Simulation summary

Q: What does DFT-r2SCAN give for V3Ni (Pm-3n)?
A: The shear modulus is 105 GPa, the Young's modulus is 268 GPa, the Poisson ratio is 0.28, the density is 7.03 g/cm³, the hydrostatic bulk modulus is 202 GPa and the universal anisotropy index is 0.34.

Q: What does r2SCAN+rVV10 give for BaMnSe4Sn (Fdd2, No. 43)?
A: The shear modulus is 15.0 GPa, the Young's modulus is 39.0 GPa, the Poisson ratio is 0.30, the density is 4.88 g/cm³, the hydrostatic bulk modulus is 31.9 GPa and the universal anisotropy index is 0.29.
In the lab, it shows a density of 4.887 g/cm³ (orthorhombic, calculated from X-ray cell).

Q: What does r2SCAN+rVV10 give for downeyite (selenium(IV) oxide)?
A: The shear modulus is 14.6 GPa, the Young's modulus is 38.0 GPa, the Poisson ratio is 0.30, the density is 4.24 g/cm³, the hydrostatic bulk modulus is 28.5 GPa and the universal anisotropy index is 4.0.
As measured, it has a density of 4.16 g/cm³ (selenolite, calculated from X-ray cell).

Task: estimate the r2SCAN+rVV10 result for C5H9NO2 (P212121, No. 19).
Answer: shear modulus 8.6 GPa, Young's modulus 22.6 GPa, Poisson ratio 0.31, density 1.47 g/cm³, hydrostatic bulk modulus 19.1 GPa and universal anisotropy index 1.2